Simulation summary

[DFT (r2SCAN)] zinc-blende aluminum phosphide, substitutional antimony impurity at the aluminum site, charge +2: Sb–P distance to the 4 nearest P neighbors = 2.51 angstrom, Sb–P stretching force constant for the 4 nearest P neighbors = 7.0 eV/Å²